Computed values

With r2SCAN+D3(BJ)-ATM, we obtain for the Rh4Ir (110) surface (I4/m) (t_film = 4.2 Å) a DOS within ~0.2 eV of EF of 2.071 states/eV per atom. With r2SCAN meta-GGA, we obtain for V_{C}^0 in CoLaC (P42/mmc) (24-atom simulation cell) a mean outward NN displacement Δr around the defect of 0.003 Å and a maximum displacement of a host atom from its unrelaxed position of 0.034 Å. With WC, we obtain for PtTa (P4/mmm) a DOS within ~0.2 eV of EF of 0.555 states/eV per atom and an average vF of 6.449 10⁵ m/s. With r2SCAN meta-GGA, we obtain for Sb_{Te} in SnCu2MgTe4 (P-42m) (sublattice concentration 1/16) a DOS within ~0.4 eV of EF of 0.302 states/eV per atom.